Calculated properties

hybrid DFT (HSE06) predicts that TaNbZn (P4/nmm) has a density of states within about 0.2 eV of the Fermi energy of 0.789 states/eV per atom.

optB88-vdW predicts that VFeRhPt (Pmmm) (uniaxial strain ∥ [001]: +1%, transverse dimensions constant) (remark: doubtful) has a density of states within about 0.2 eV of the Fermi energy of 0.569 states/eV per atom, an avg. Fermi velocity vF of 3.562 10⁵ m/s, a spin polarization P close to the Fermi level of -70.59 % and a maximum site-projected spin moment of 2.717 μ_B.

WC gives Pt3Al (Pm-3m) ((110) plane strained biaxially by +1.6%, remaining dimensions unchanged) a density of states within about 0.2 eV of the Fermi energy of 0.702 states/eV per atom and an avg. Fermi velocity vF of 3.745 10⁵ m/s.

DFT (r2SCAN) gives MgAgBi (P4/nmm) a density of states within about 0.2 eV of the Fermi energy of 0.144 states/eV per atom.

Measurements on unstrained MnAlGe (Cu2Sb type, P4/nmm) find an ordered moment of 1.7 μB (for Mn, M(I) site). vdW-DF-cx predicts that Cu2Sb-type manganese aluminum germanide (P4/nmm) (-2% [001] uniaxial strain) has a density of states within about 0.2 eV of the Fermi energy of 0.570 states/eV per atom, a spin polarization P close to the Fermi level of -21.33 % and a maximum site-projected spin moment of 2.030 μ_B.

mTASK predicts that Zr2As (I4/mmm) (+2% [001] uniaxial strain) has a density of states within about 0.2 eV of the Fermi energy of 0.490 states/eV per atom.

hybrid DFT (HSE06) predicts that B2 CoGa (Pm-3m) ([001], [110] shear strain component = +2.25%) has a density of states within about 0.2 eV of the Fermi energy of 0.277 states/eV per atom, an avg. Fermi velocity vF of 4.134 10⁵ m/s, an energy relative to the unstrained structure of 2.023 meV per atom and a τ of 2.637 GPa.

DFT (r2SCAN) gives Ni2RhAl (P4/mmm) a density of states within about 0.2 eV of the Fermi energy of 0.720 states/eV per atom, an avg. Fermi velocity vF of 3.597 10⁵ m/s, a spin polarization P close to the Fermi level of -26.01 % and a maximum site-projected spin moment of 0.540 μ_B.

DFT (LDA) predicts that ScPdIn5 (P4/mmm) has a density of states within about 0.2 eV of the Fermi energy of 0.389 states/eV per atom.

DFT (PBEsol) predicts that HfAu4Ga (Cmmm) has a density of states within about 0.2 eV of the Fermi energy of 0.245 states/eV per atom, a G_VRH of 29.72 GPa, a polycrystalline Young's modulus (Hill) of 83.90 GPa, a ħω_p (directional average) of 4.317 eV, a ρ × λ (directional average) of 21.46 10⁻¹⁶ Ω m² and an isotropic Poisson ratio (VRH) of 0.411.

LDA (VWN) gives Y3InO (Pm-3m) a density of states within about 0.2 eV of the Fermi energy of 0.587 states/eV per atom.

TM predicts that WC-type molybdenum monocarbide (-1% isotropic strain within the (0001) plane) has a density of states within about 0.2 eV of the Fermi energy of 0.203 states/eV per atom, an avg. Fermi velocity vF of 5.645 10⁵ m/s, an energy relative to the unstrained structure of 5.222 meV per atom and an average in-plane stress (tensile positive) of -8.273 GPa.

DFT (PBEsol) gives Sc2HfCdC (P4/mmm) a density of states within about 0.2 eV of the Fermi energy of 0.717 states/eV per atom, a G_VRH of 86.67 GPa, a polycrystalline Young's modulus (Hill) of 208.7 GPa, a single-crystal elastic constant C11 of 223.1 GPa, a single-crystal elastic constant C12 of 54.00 GPa and a single-crystal elastic constant C13 of 57.25 GPa.

r2SCAN+SOC gives HgZn8 (I4/mmm) a density of states within about 0.2 eV of the Fermi energy of 0.304 states/eV per atom.

r2SCAN+D3(BJ)+SOC gives TaN (P-62m) (+0.8% biaxial strain in the (0001) plane) a density of states within about 0.2 eV of the Fermi energy of 0.088 states/eV per atom, an energy relative to the unstrained structure of 3.211 meV per atom and an average in-plane stress (tensile positive) of 5.686 GPa.

rSCAN predicts that TaRhCo (P63/mmc) (+3% isotropic strain within the (0001) plane) has a density of states within about 0.2 eV of the Fermi energy of 0.971 states/eV per atom, an energy relative to the unstrained structure of 40.01 meV per atom and an average in-plane stress (tensile positive) of 14.95 GPa.